Formula  System  Theory  Remark  ¹⁷O quadrupole coupling C_Q (eQV_zz/h) [MHz]  Quadrupolar asymmetry
low-density amorphous structure of InGaZnO4 at 5.24 grams per cubic centimetre  O atom (bonded to 1 In, 1 Ga and 1 Zn; 2.81 Å from the defect) at an O vacancy holding two H (charge 0; as two H on metals; the missing O was bonded to 1 In, 1 Ga and 1 Zn; nearest metals Ga at 1.7 Å, Zn at 1.8 Å, In at 2.7 Å, Zn at 2.8 Å and In at 3.5 Å)  r²SCAN  such values missed their lab check; a learned potential made the glass  4.65  0.50